DFT results

[PBEsol] amorphous SiO2 with 4.1 OH per nm², band of the bend of OH bonded to Si (the 3rd highest in wavenumber of 3 such; one mode per cell) at the reacting site before the step O-H* + O-Si(nPr)Cl2* → (O)2Si(nPr)Cl* + HCl (earlier: Si(nPr)Cl3 binds at O-H and loses Cl as HCl), 1.5 nm² cell (remark: such values missed their lab check in r2SCAN+rVV10; one small patch, and a learned potential made the glass): harmonic wavenumber = 873 cm-1
[rev-vdW-DF2] (0001)-oriented β-Si3N4 with 6.0 NH2 and 6.0 NH surface species per nm², band of the bend of NH bonded to two Si (mixed with the torsion of NH2 bonded to Si; the 3rd highest in wavenumber of 3 such; one mode per cell) at the reacting site before the step N-HfCl3* + NH3 → N-HfCl2(NH2)* + HCl (earlier: HfCl4 binds at N-H and loses Cl as HCl), computational cell 1.5 nm² in area (remark: such values missed their lab check in r2SCAN+rVV10): harmonic wavenumber = 679 cm-1
[PBEsol] Si(001)-(2×1) surface terminated with hydrogen except at the reaction site, band of the Ge-H stretch of GeH bonded to Ge and two Si (one mode per cell) at the reacting site before the step Br* + H* → HBr(g) (at the two atoms of one dimer (Ge-Br and Ge-H)), computational cell 2.4 nm² in area: harmonic wavenumber = 2025 cm-1